Computed values

| crystal | case | functional | remark | outward kinetic energy left to the AlF once it has escaped (estimated after a recoil of 11.63 eV) [eV] | outward kinetic energy left to the AlF once it has escaped (estimated after a recoil of 12 eV) [eV] |
|---|---|---|---|---|---|
| initially bare Al(110), then modified (added F: 8.9 per nm²) | recoil ejection of AlF from the surface, kick along the outward normal to the group AlF as a whole, which has 4 Al-F and 1 Al-Al bonds to the surface and whose Al lies 1.43 Å below the highest atom, 0.90 nm² cell at 0 K | r²SCAN molecular dynamics | not checked against measurements | 0.24 | 2.08 |